Boltzmann equation in PET-MAD, on a structure that the potential relaxed and DFT didn't gives trigonal PbPt2O6 (P-31m) (temperature: 300, grain: 50) a mean lattice thermal conductivity at 300 K by the Boltzmann equation in a learned potential of 9.57 W/(m K), a lattice thermal conductivity in its best direction at 300 K by the Boltzmann equation in a learned potential of 10.95 W/(m K), a lattice thermal conductivity in its worst direction at 300 K by the Boltzmann equation in a learned potential of 6.80 W/(m K), a ratio of the best direction's lattice thermal conductivity to the worst's at 300 K by the Boltzmann equation in a learned potential of 1.61, a mean lattice thermal conductivity with one isotope of each element at 300 K by the Boltzmann equation in a learned potential of 9.59 W/(m K) and a mean width of the phonons, as a share of their frequency, at 300 K by the Boltzmann equation in a learned potential of 1.58 %. DFT (PBEsol) predicts that the (100) tetragonal K4AgAu surface (I422) has a surface energy of 0.07 J/m². r2SCAN+rVV10 gives rhombohedral CsKSn2S3 (R32) a density of 3.36 g/cm³ and a cohesive energy of 3.42 eV/atom. HSE06 hybrid DFT predicts that LiAgTiO3 (C2/m) has a volume of 11.1 Å³ per atom. DFT (PBEsol) predicts that the (011) surface of FeSb2 (Pnnm) (no spin) has a surface energy of 1.22 J/m². r2SCAN+U gives monoclinic LaLuTi2O7 (P2_1) a volume of 12.1 Å³ per atom. r2SCAN meta-GGA predicts that the (01-15) surface of MnNi4Al2Ge (R-3m) has a surface energy of 1.59 J/m². r2SCAN+U gives triclinic ZnMo2F8 (P-1) a calculated band gap of 3.86 eV. r2SCAN+rVV10 gives trigonal BiSbPo (P3m1) a shear modulus of 22 GPa and a Young's modulus of 55 GPa. DFT (PBEsol) predicts that Ti2SiN (P63/mmc) has a resistivity at 300 K of a square wire 8 nm wide of 16.6 μΩ cm. r2SCAN meta-GGA gives antiperovskite La3InO (Pm-3m) a density of 6.89 g/cm³, an energy above competing phases of -66 meV/atom and a states at Fermi level of 0.52 per eV per atom. r2SCAN meta-GGA predicts that cubic MgAl3Si5 (P-43m) has a density of 2.15 g/cm³, an energy above competing phases of 211 meV/atom, a cohesive energy of 3.80 eV/atom and a states at Fermi level of 0.42 per eV per atom. r2SCAN meta-GGA predicts that tetragonal ScTi4N5 (I4/mmm) has a shear modulus of 194 GPa and a Young's modulus of 471 GPa. r2SCAN with the gap of HSE06, with independent particles gives trigonal LiMg2Be8AlN8 (P312) a highest principal long-wave refractive index of 2.11 and an energy of the single oscillator that stands for its dispersion of 10.6 eV. r2SCAN+U gives LiMnF3 (R3c) a weak magnetisation μ0M of 3.5 mT. HSE06 hybrid DFT gives MnTiO4 (Cmmm) a calculated band gap of 1.74 eV.